triclinic Na4MgSiGeSe6 in P1 was studied in HSE06, where its formation energy equals -1.04 eV per atom.
A sheet of 1T-HfS2 in P-3m1 (1 layer) was studied in LDA (remark: doubtful: it includes the strain energy of another functional's geometry), where its formation energy equals -1.65 eV per atom.